Compound	Theory	Remark	Result
Si43C9N27H21 glass (at.%, mass density 2.401 g cm⁻³)	r2SCAN+rVV10	a learned potential made the glass	average Z*(C) -1.53 e; average Z*(H) -0.25 e; average Z*(N) -2.72 e; average Z*(Si) 2.25 e
Ge30As30Te28Se12 glass	r2SCAN+rVV10	a learned potential made the glass	average Z*(As) -0.05 e; average Z*(Ge) 1.90 e; average Z*(Se) -1.80 e; average Z*(Te) -1.17 e
(In2O3)0.471(ZnO)0.324(SnO2)0.206 glass	r2SCAN+rVV10	a learned potential made the glass	average Z*(In) 3.26 e; average Z*(O) -2.14 e; average Z*(Sn) 3.98 e; average Z*(Zn) 2.17 e
B46N16H38 glass (at.%, mass density 1.966 g cm⁻³)	r2SCAN+rVV10	a learned potential made the glass	average Z*(B) 0.67 e; average Z*(H) -0.02 e; average Z*(N) -1.87 e
(Al2O3)0.403(ZrO2)0.561(Ta2O5)0.036 glass	r2SCAN+rVV10	a learned potential made the glass	average Z*(Al) 2.98 e; average Z*(O) -2.19 e; average Z*(Ta) 5.27 e; average Z*(Zr) 4.84 e
(Ga2O3)0.451(In2O3)0.189(ZnO)0.361 glass	r2SCAN+rVV10	a learned potential made the glass	average Z*(Ga) 2.93 e; average Z*(In) 3.20 e; average Z*(O) -2.03 e; average Z*(Zn) 2.14 e
(TiO2)0.49(Nb2O5)0.187(SiO2)0.219(Al2O3)0.103 glass	r2SCAN+rVV10	a learned potential made the glass	average Z*(Al) 3.25 e; average Z*(Nb) 5.94 e; average Z*(O) -2.28 e; average Z*(Si) 3.87 e; average Z*(Ti) 4.75 e
Si0.62B0.38O0.525N0.857 glass	r2SCAN+rVV10	a learned potential made the glass	average Z*(B) 2.04 e; average Z*(N) -2.13 e; average Z*(O) -1.84 e; average Z*(Si) 3.26 e
Si0.88Al0.12O0.496N0.963 glass	r2SCAN+rVV10	a learned potential made the glass	average Z*(Al) 2.80 e; average Z*(N) -2.31 e; average Z*(O) -1.98 e; average Z*(Si) 3.26 e
Ge21Sb6Se73 glass	r2SCAN+rVV10	a learned potential made the glass	average Z*(Ge) 2.40 e; average Z*(Sb) 2.44 e; average Z*(Se) -0.90 e
(TiO2)0.85(TeO2)0.15 glass	r2SCAN+rVV10	a learned potential made the glass	average Z*(O) -2.60 e; average Z*(Te) 4.75 e; average Z*(Ti) 5.28 e
(B2O3)0.515(GeO2)0.242(SiO2)0.242 glass	r2SCAN+rVV10	a learned potential made the glass	average Z*(B) 2.25 e; average Z*(Ge) 3.18 e; average Z*(O) -1.55 e; average Z*(Si) 3.29 e
amorphous Si64N21H8O7 at 2.140 g/cm³	r2SCAN+rVV10	a learned potential made the glass	average Z*(H) -0.47 e; average Z*(N) -3.06 e; average Z*(O) -2.36 e; average Z*(Si) 1.30 e
amorphous Hf88Mg12 oxide	r2SCAN+rVV10	a learned potential made the glass	average Z*(Hf) 4.97 e; average Z*(Mg) 2.18 e; average Z*(O) -2.47 e
Ge21As14Sb27S38 glass	r2SCAN+rVV10	a learned potential made the glass	average Z*(As) -0.63 e; average Z*(Ge) 2.28 e; average Z*(S) -2.14 e; average Z*(Sb) 1.53 e
(ZrO2)0.79(HfO2)0.21 glass	r2SCAN+rVV10	a learned potential made the glass	average Z*(Hf) 5.09 e; average Z*(O) -2.56 e; average Z*(Zr) 5.14 e